DFT results

crystal  symmetry  system  expt.  functional  remark  result
Fe<sub>4</sub>B  Pm-3m, No. 221  double counting: fixed, bands: r2scan, kelvin: 600, wavelength: 5000  -  r2SCAN+DMFT at 600 K with a fixed double counting  -  E<sub>g</sub> from paramagnetic DMFT optics 0.0 eV; 5000 nm optical reflectivity within DMFT 83 %; DMFT absorption coefficient at 5000 nm 27.1 per μm; conductivity spectral weight from 0 to 0.5 eV in DMFT, normalised to its band-theory value 50 %; solar absorptance α<sub>s</sub> of a planar surface (DMFT) 38.1 %; daylight transmittance of a 10 nm film of the metal from dynamical mean-field theory 24 %
MgFeCo  Imma, No. 74  double counting: fixed, bands: r2scan, kelvin: 600, wavelength: 5000  -  r2SCAN+DMFT at 600 K with a fixed double counting  -  E<sub>g</sub> from paramagnetic DMFT optics 0.0 eV; 5000 nm optical reflectivity within DMFT 86 %; DMFT absorption coefficient at 5000 nm 32.5 per μm; conductivity spectral weight from 0 to 0.5 eV in DMFT, normalised to its band-theory value 97 %; solar absorptance α<sub>s</sub> of a planar surface (DMFT) 34.7 %; daylight transmittance of a 10 nm film of the metal from dynamical mean-field theory 25 %
Ti<sub>3</sub>SnN<sub>2</sub>  P6<sub>3</sub>/mmc, No. 194  double counting: following, bands: r2scan, kelvin: 600, wavelength: 5000  -  r2SCAN+DMFT at 600 K with no U on the anions  -  E<sub>g</sub> from paramagnetic DMFT optics 0.0 eV; 5000 nm optical reflectivity within DMFT 90 %; DMFT absorption coefficient at 5000 nm 35.5 per μm; conductivity spectral weight from 0 to 0.5 eV in DMFT, normalised to its band-theory value 98 %; solar absorptance α<sub>s</sub> of a planar surface (DMFT) 36.7 %; daylight transmittance of a 10 nm film of the metal from dynamical mean-field theory 29 %
CaFeO<sub>2</sub>  P-42<sub>1</sub>m, No. 113  u: 10.0, double counting: following, bands: pbesol, kelvin: 600, wavelength: 633  -  PBEsol+DMFT at 600 K with U = 10 eV and no U on the anions  -  E<sub>g</sub> from paramagnetic DMFT optics 1.4 eV; 633 nm optical reflectivity within DMFT 15 %; DMFT absorption coefficient at 633 nm 1.8 per μm; photon energy at which an insulator's DMFT absorption coefficient reaches 5 μm⁻¹ 2.4 eV; fraction of incident solar energy absorbed by the 200 nm insulating layer in DMFT 30 %
MgIrO<sub>4</sub>  P2/c, No. 13  double counting: following, bands: r2scan, kelvin: 600, wavelength: 633  -  r2SCAN+DMFT at 600 K with no U on the anions  as a metal, which may be false  E<sub>g</sub> from paramagnetic DMFT optics 0.0 eV; T<sub>vis</sub> of a 10 nm film from DMFT 55.3 %
Heusler Co<sub>2</sub>MnSi  Fm-3m, No. 225  double counting: fixed, bands: r2scan, kelvin: 600, wavelength: 5000  Co2MnSi (full-Heusler, Fm-3m): band gap = 0 eV (metallic, no gap)  r2SCAN+DMFT at 600 K with a fixed double counting  -  E<sub>g</sub> from paramagnetic DMFT optics 0.0 eV; 5000 nm optical reflectivity within DMFT 79 %; DMFT absorption coefficient at 5000 nm 21.1 per μm; conductivity spectral weight from 0 to 0.5 eV in DMFT, normalised to its band-theory value 39 %; solar absorptance α<sub>s</sub> of a planar surface (DMFT) 42.8 %; daylight transmittance of a 10 nm film of the metal from dynamical mean-field theory 18 %